HSEsol predicts that the (100) surface of AgZnPO4 (space group I-4) (7.7 Å film) has an electron affinity of 4.21 eV.
SCAN+rVV10 predicts that Rh replacing Sn in Cu3Au-type Ni₃Sn (1 in 8) has a substitution energy of 1.69 eV.